First-principles data

Crystal & Symmetry & Case & Theory & Theoretical band gap [eV] & measured \\
\hline
SiSn(10$\bar{1}$0) surface & P6$_3$mc & 11.0 Å slab, dangling bonds saturated with H & HSE06@PBE & 1.3 & - \\
wurtzite ZnSe(10$\bar{1}$0) surface & P6$_3$mc & t$_{film}$ = 3.4 Å & HSE06@PBE & 3.3 & bulk ZnSe (wurtzite, P63mc): band gap = 2.8 eV (0 K, direct) \\
BeHgZnTe$_3$(010) surface & Cm & t$_{film}$ = 8.5 Å & PBE+D3(BJ) & 1.7 & - \\
Ni$_2$Al$_5$ & R$\bar{3}$m & - & GGA-PBE & 0.0 & - \\
Cd$_6$Te$_5$Se & P31m & - & PBE0@PBE & 1.9 & - \\
Zn$_2$SnO$_4$ & Pbam & - & HSE06@PBE & 3.1 & - \\
SrPbZrRuO$_6$ & I$\bar{4}$ & - & LDA & 0.0 & - \\
InAl$_3$AsBi$_3$(010) surface & Cm & t$_{film}$ = 4.4 Å & HSE06 & 1.8 & - \\
SnGe$_2$ & P$\bar{3}$m1 & - & r²SCAN & 0.0 & - \\
cotunnite (PbCl$_2$) & - & - & HSE06@PBE & 4.8 & band gap = 4.88 eV (orthorhombic, 298 K) \\
Sn$_2$S$_3$Se & Pmn2$_1$ & sheet, 1 ML & HSE06@PBE & 1.8 & - \\
zinc blende InP(110) surface & - & t$_{film}$ = 8.3 Å & HSE06@PBE & 1.9 & bulk InP (zincblende, F-43m): band gap = 1.34 eV (300 K, direct) \\